DFT results

Crystal; Case; Method; Remark; Result
scandium-doped tetragonal Hf0.5Zr0.5O2 (P42/nmc), 6.25% of cation sites, with O vacancies on 1.56% (compensating) plus 3.12% (uncompensated) of O sites; σ = 0, single SQS configuration, Hf15Zr15Sc2O61; r2SCAN+rVV10; the tetragonal cell is distorted, and is tetragonal only on average; "mean Born effective charge of Sc 3.93 e; mean Born effective charge of Hf 5.34 e; mean Born effective charge of Zr 5.08 e; mean Born effective charge of O -2.69 e"
ZrO2 (polar orthorhombic Pca2₁) doped with Sc on 6.25% of the cation sublattice and charge-balanced by vacancies on 1.56% of O sites; (001) film, -2% epitaxial strain, one Zr30Sc2O63 SQS supercell; r2SCAN+rVV10; -; "mean Born effective charge of Sc 3.95 e; mean Born effective charge of Zr 5.35 e; mean Born effective charge of O -2.68 e"
polar orthorhombic (Pca21) Hf0.5Zr0.5O2 with Sc on 6.25% of the cation sites and compensating vacancies on 1.56% of the O sites; (111) film at -1% biaxial strain, one quasi-random Hf15Zr15Sc2O63 cell; r2SCAN+rVV10; -; "mean Born effective charge of Sc 3.93 e; mean Born effective charge of Hf 5.21 e; mean Born effective charge of Zr 5.31 e; mean Born effective charge of O -2.63 e"
t-phase Hf0.5Zr0.5O2 (space group P42/nmc) with 6.25 cation% Sc and 6.25 cation% Ta; σ = 0, single SQS configuration, Hf14Zr14Sc2Ta2O64; r2SCAN+rVV10; -; "mean Born effective charge of Sc 4.04 e; mean Born effective charge of Hf 5.32 e; mean Born effective charge of Zr 5.40 e; mean Born effective charge of Ta 6.26 e; mean Born effective charge of O -2.67 e"